Simulation summary

[r²SCAN] ordered Cd0.5Zn0.5S0.875Te0.125 in Pm, neutral antisite tellurium on the cadmium sublattice (site 4 of 4), supercell size: 32 atoms, reference: pure elements: ΔEf = 3.4 eV